Calculated properties

* BaAg2Bi2 in #129: r2SCAN+rVV10 bandgap calculated with spin–orbit coupling (SOC) 0.00 eV
* Ti4Ir5Al in #123: DFT-r2SCAN bandgap calculated with spin–orbit coupling (SOC) 0.00 eV
* FeSb4O12 in P1: DFT-HSE06 bandgap calculated with spin–orbit coupling (SOC) 2.14 eV
* Cu3MnTe2S2 in #35: DFT-r2SCAN bandgap calculated with spin–orbit coupling (SOC) 0.00 eV
* Li4MnVW2O12 in P1: DFT-HSE06 bandgap calculated with spin–orbit coupling (SOC) 2.32 eV
* LaRhAuSn2 in #129: DFT-r2SCAN bandgap calculated with spin–orbit coupling (SOC) 0.00 eV
* AcCuSb2 in #129: r2SCAN+rVV10 bandgap calculated with spin–orbit coupling (SOC) 0.00 eV
* Te2Se in #164: r2SCAN+rVV10 bandgap calculated with spin–orbit coupling (SOC) 0.00 eV
* Sr2PdSb2 in #12: DFT-HSE06 bandgap calculated with spin–orbit coupling (SOC) 0.00 eV
* ScMg2Bi in #123: DFT-r2SCAN bandgap calculated with spin–orbit coupling (SOC) 0.00 eV
* K4Y3ScS8 in #166: DFT-HSE06 bandgap calculated with spin–orbit coupling (SOC) 3.05 eV
* Sr3Pt4Zn7 in #12: DFT-r2SCAN bandgap calculated with spin–orbit coupling (SOC) 0.00 eV
* MgHfRh2 in P4/mmm: DFT-r2SCAN bandgap calculated with spin–orbit coupling (SOC) 0.00 eV
* AgSn2TeSe2 in Cmc21: r2SCAN+rVV10 bandgap calculated with spin–orbit coupling (SOC) 0.00 eV
* La3Y4Te8 in #12: r2SCAN+rVV10 bandgap calculated with spin–orbit coupling (SOC) 0.00 eV
* ordered AgTe0.5S0.5 in #36: DFT-HSE06 bandgap calculated with spin–orbit coupling (SOC) 0.00 eV
* Ba2Pd4ZnSb3 in #115: DFT-r2SCAN bandgap calculated with spin–orbit coupling (SOC) 0.00 eV
* TbCu4Au in F-43m: DFT-r2SCAN (remark: 4f levels left out) bandgap calculated with spin–orbit coupling (SOC) 0.00 eV
* BaPd3Te2 in #12: DFT-HSE06 bandgap calculated with spin–orbit coupling (SOC) 0.00 eV
* Ni5Zn2Sn in #139: DFT-r2SCAN bandgap calculated with spin–orbit coupling (SOC) 0.00 eV
* Cs8I4Cl3F in #166: r2SCAN+rVV10 bandgap calculated with spin–orbit coupling (SOC) 3.97 eV
* Mg30MnSnO32 in #123: DFT-HSE06 bandgap calculated with spin–orbit coupling (SOC) 2.68 eV
* Hf3Ni2RhGa3 in P-62m: DFT-r2SCAN bandgap calculated with spin–orbit coupling (SOC) 0.00 eV
* Ta2Nb6W in P-1: DFT-r2SCAN bandgap calculated with spin–orbit coupling (SOC) 0.00 eV